Calculated properties

compound & symmetry & functional & theoretical band gap [eV] \\
\hline
RuTiSrBaO$_6$ & P4mm & DFT (r2SCAN) & 0.00 \\